Calculated properties

K2MgP (space group P4/nmm), (001) surface by r2SCAN meta-GGA → surface energy 0.1 J/m²
Al6TaHf (space group I4mm, #107), (112) facet by r2SCAN meta-GGA → surface energy 1.6 J/m²
Nd2BiO2 (space group I4/mmm), (101) surface by r2SCAN+rVV10 → surface energy 1.0 J/m²
Ge3Te2Se (space group P-3m1, #164), (10-13) facet by r2SCAN+rVV10 (remark: perhaps lowered by a distortion) → surface energy 0.3 J/m²
PtPdAg2S4 (space group Cmmm, #65), (010) facet by r2SCAN meta-GGA → surface energy 0.5 J/m²
AlCu2Ca (space group R-3m, #166), (10-14) facet by r2SCAN meta-GGA → surface energy 1.1 J/m²
SnRb2Te4 (space group P2_1/c, #14), (11-2) facet by r2SCAN+rVV10 (remark: perhaps lowered by a distortion) → surface energy 0.2 J/m²
PtSiS (space group Pbca), (001) surface by r2SCAN meta-GGA → surface energy 0.6 J/m²